Simulation summary

## OH-terminated a-MoO₃ (4.1 OH/nm²) as a model for molybdenum native oxide, reaction O-H* + HfCl4 → O-HfCl3* + HCl at a full inhibitor layer of acetic acid (bound by AcOH + OH* → C2H3O2* + H2O; 4.1 per nm²), less one molecule per cell,, 1.46 nm² surface unit cell
optB88-vdW//r2SCAN+rVV10 results
remark: not checked against measurements; a structure isn't fully relaxed; from a constrained structure, not a true saddle; one patch of a glass that a learned potential made; the reference layer relaxed to a lower form; the true top may be higher
transition-state energy referenced to the reactants at infinite separation: -0.76 eV
energy barrier with respect to the adsorbed state: 0.30 eV
inhibitor-induced shift in transition-state energy (inhibited minus uninhibited surface, each at its best site): -0.10 eV

## B-doped silica glass with B/Si = 4/15 (simulated as Si₃₀B₈O₇₂), reaction B-O + NH3 → B-NH2 + H-O of one molecule with one B-O bond, one site chosen for a low-lying TS, bond length 1.36 Å, attacked B neighbors: 3 O, leaving O neighbors: 1 B + 1 Si, B–O–Si angle: 141°
PBE0-D3(BJ) on r2SCAN+rVV10 geometries results
remark: barely checked against measurements; the glass is a bond-switching model; probably about 0.2 eV too low, to judge by coupled cluster on molecules
energy of the transition state with respect to the separated reactants (free molecule and glass): 0.32 eV
E_act with respect to the molecule's most favorable state next to the bond: 1.40 eV

## amorphous HfO₂ surface bearing 6.7 OH groups per nm², reaction Ru(tmm)(CO)3 → Ru(tmm)(CO)2* + CO (Ru(tmm)(CO)3 = tricarbonyl(trimethylenemethane)ruthenium) at a full inhibitor layer of 3-hexyne (bound by hexyne + H* → C6H11*; 2.5 per nm²), less one molecule per cell,, 1.19 nm² surface unit cell
r2SCAN+rVV10 results
remark: not checked against measurements; one patch of a glass that a learned potential made
transition-state energy referenced to the reactants at infinite separation: 1.25 eV
energy barrier with respect to the adsorbed state: 2.04 eV
inhibitor-induced shift in transition-state energy (inhibited minus uninhibited surface, each at its best site): 0.54 eV
E(adsorbed products) − E(separated reactants): 1.06 eV
reaction energy between isolated reactants and isolated products: 1.18 eV

## amorphous SiO2 with 4.1 OH per nm², reaction O-H* + HfCl4 → O-HfCl3* + HCl at a full inhibitor layer of bis(dimethylamino)dimethylsilane (bound by SiMe2(NMe2)2 + H* → SiC4H12N* + C2H7N; 2.1 per nm²), less one molecule per cell,, 1.45 nm² cell
r2SCAN+rVV10 results
remark: not checked against measurements; an unconfirmed saddle; one patch of a glass that a learned potential made; the reference layer relaxed to a lower form; the slab has a lower form
transition-state energy referenced to the reactants at infinite separation: -0.45 eV
energy barrier with respect to the adsorbed state: 0.71 eV
inhibitor-induced shift in transition-state energy (inhibited minus uninhibited surface, each at its best site): 0.28 eV

## TiN (100), bare, reaction [C4H9S]* + Mo(MeCp)(CO)2(NO) → [C4H9S]Mo(MeCp)(CO)(NO)* + CO (Mo(MeCp)(CO)2(NO) = dicarbonyl(methylcyclopentadienyl)(nitrosyl)molybdenum) at a full inhibitor layer of butanethiol (bound by BuSH → C4H9S* + ½ H2; 5.6 per nm²), less one molecule per cell,, 1.78 nm² surface unit cell
r2SCAN+rVV10 results
remark: not checked against measurements; an unconfirmed saddle; other bonds change too; the reference layer relaxed to a lower form
transition-state energy referenced to the reactants at infinite separation: 1.74 eV
energy barrier with respect to the adsorbed state: 2.33 eV

## Cu₂O(100) with a bridging OH density of 5.6 nm⁻², as a model of the native oxide on Cu, reaction O-H* + Ru(tmm)(CO)3 → O-Ru(CO)3(tmm·H)* (Ru(tmm)(CO)3 = tricarbonyl(trimethylenemethane)ruthenium) at a full inhibitor layer of ethanol (bound by EtOH + OH* → C2H5O* + H2O; 5.6 per nm²), less one molecule per cell,, 1.43 nm² surface unit cell
optB88-vdW//r2SCAN+rVV10 results
remark: not checked against measurements
transition-state energy referenced to the reactants at infinite separation: 1.34 eV
energy barrier with respect to the adsorbed state: 2.13 eV
inhibitor-induced shift in transition-state energy (inhibited minus uninhibited surface, each at its best site): 1.17 eV
E(adsorbed products) − E(separated reactants): 0.75 eV

## amorphous phase of Si₂N₂O, reaction Si-O + H2O → Si-OH + H-O of one molecule with one Si-O bond, for a single site chosen for its low-energy product, bond length 1.67 Å, the Si under attack bound to 2 O and 2 N and the departing O to 2 Si at 89° to that bond
PBE0-D3(BJ) on r2SCAN+rVV10 geometries results
remark: barely checked against measurements; a learned potential made the glass; probably about 0.2 eV too low, to judge by coupled cluster on molecules; the highest of 2 saddles
energy of the transition state with respect to the separated reactants (free molecule and glass): 1.36 eV
E_act with respect to the molecule's most favorable state next to the bond: 1.32 eV

## bare Ru(0001), reaction [C4H9S]* + Ru(EtCp)(NC4H4) → EtCp* + [C4H9S]Ru(NC4H4) (Ru(EtCp)(NC4H4) = (ethylcyclopentadienyl)(pyrrolyl)ruthenium) at a full inhibitor layer of butanethiol (bound by BuSH → C4H9S* + ½ H2; 5.7 per nm²), less one molecule per cell,, 1.57 nm² cell
rev-vdW-DF2//r2SCAN+rVV10 results
remark: not checked against measurements; an inhibitor lifts off the surface, over an unknown barrier; includes a rearrangement of the surface; the top may be a constrained point on the way into the layer
transition-state energy referenced to the reactants at infinite separation: 2.60 eV

## amorphous SiO₂ (OH/Si = 1/6, modeled as Si₃₆O₇₅H₆), reaction Si-OH + NH3 → Si-NH2 + H2O of one molecule with one Si-OH bond, for cleavage of one typical Si–O bond of length 1.61 Å, Si center bound to 4 O, departing O bound to 1 H and 1 Si, Si–O–H angle 125°
r2SCAN+rVV10 results
remark: barely checked against measurements; the glass is a bond-switching model; probably about 0.2 eV too low, to judge by coupled cluster on molecules
energy of the transition state with respect to the separated reactants (free molecule and glass): 1.23 eV
E_act with respect to the molecule's most favorable state next to the bond: 1.41 eV

## amorphous InGaZnO₄ with 6.9 OH groups per square nanometer, reaction O-H* + Hf(NMe2)4 → O-Hf(NMe2)3* + HNMe2 (first ligand exchange), surface cell area 1.16 nm²
RPBE//r2SCAN+rVV10 results
remark: r2SCAN+rVV10 missed its lab check on barriers; a barrierless path may exist; a higher saddle may lie on the way; a lower path may exist; one patch of a glass that a learned potential made
apparent barrier referenced to separated reactants: 0.70 eV
reverse barrier from the adsorbed products: 0.88 eV
overall reaction barrier, maximum energy rise from any state to a subsequent state, including product desorption: 1.48 eV

## bare (110) face of tungsten, reaction SiH(NMe2)3 → Si(NMe2)3* + H* (SiH(NMe2)3 = tris(dimethylamino)silane) at a full inhibitor layer of (dimethylamino)trimethylsilane (bound by SiMe3(NMe2) → SiC5H14N* + ½ H2; 2.0 per nm²), less one molecule per cell,, 1.48 nm² surface unit cell
r2SCAN+rVV10 results
remark: not checked against measurements; from a constrained structure, not a true saddle
transition-state energy referenced to the reactants at infinite separation: -2.74 eV

## amorphous Al₂O₃ surface bearing 7.2 OH groups per nm², reaction O-H* + AlMe2(OiPr) → O-AlMe2* + iPrOH (AlMe2(OiPr) = isopropoxodimethylaluminium) at a full inhibitor layer of (dimethylamino)trimethylsilane (bound by SiMe3(NMe2) + H* → SiC3H9* + C2H7N; 2.7 per nm²), 1.11 nm² surface unit cell
HSE06-D3(BJ)//r2SCAN+rVV10 results
remark: not checked against measurements; one patch of a glass that a learned potential made; the slab has a lower form; the top may be a constrained point on the way into the layer
transition-state energy referenced to the reactants at infinite separation: -0.35 eV
inhibitor-induced shift in transition-state energy (inhibited minus uninhibited surface, each at its best site): 2.07 eV